DFT results

Y3GaSe2 in C2/c by PET-OMat-S (machine-learned potential) → Voigt–Reuss–Hill shear modulus 36.14 GPa, modulus of elasticity (Hill average) 90.89 GPa, highest Gamma-point phonon wavenumber of the calculated cell 189.7 cm^-1, E − E(Immm ordering) 6.804 meV atom⁻¹, Poisson's ratio (Hill) 0.258, longitudinal acoustic velocity (polycrystalline average) 4.476 km/s